First-principles data

- Gd2RuMnO6 [No. 225]: PBE+U net moment 1.87 μB/atom
- AuMn2VO4 [No. 47]: LDA (VWN) net moment 1.32 μB/atom
- MnVAs2Br2 [Pm]: LDA net moment 0.63 μB/atom
- CdZnMnO4 [No. 91]: PBE+U net moment 0.43 μB/atom
- Rb3NiF6 [No. 2]: r²SCAN net moment 0.10 μB/atom
- sodium titanium disulfide [No. 166], keeping the NaCrS2 lattice: GGA-PBEsol net moment 0.10 μB/atom
- L11 PtCo [R-3m]: GGA-PBE net moment 1.05 μB/atom; vs experiment: PtCo (CuAu type, P4/mmm): saturation moment per atom 1 μB (0 K, ordered state)
- VSiC2 [No. 156]: GGA-PBE net moment 0.12 μB/atom